Simulation summary

LiAl3 (I4/mmm)
functional: r2SCAN
atomic volume: 16.1 Å^3/atom

(H3O)4(N2O5)(NO3)4 (C2)
functional: r2SCAN+rVV10
heat of formation: -0.63 eV/atom

Zr2Fe3Ni(20-23) surface (P63/mmc)
functional: r2SCAN
surface energy: 2.36 J/m²

ordered ZnSe0.5S0.5 (P-4m2)
functional: the study of doping limits (r2SCAN+rVV10, against HSE06's band edges)
p-type doping limit above the VBM: -0.46 eV
n-type Fermi-level limit below E_C: 0.03 eV
larger of the doping-limit offsets E_C − E_lim(n) and E_lim(p) − E_V: 0.03 eV

CsNbBAsO6 (Pna21)
functional: r2SCAN
volumetric mass density: 4.33 g/cm3
ΔE vs. competing phases: 2 meV/atom
atomisation energy per atom: 5.69 eV/atom

Ru2Ir3B3(10-12) surface (P63/mmc)
functional: r2SCAN
work function φ: 5.15 eV

Cu3AuP4N8 (P-4), H(i)
functional: the study of a defect (r2SCAN, against HSE06's band edges)
mid-gap defect formation energy in the most favourable chemical-potential limit: 1.93 eV

ErIr2Al3 (P6/mmm)
functional: r2SCAN
elastic shear modulus: 57 GPa
tensile modulus: 152 GPa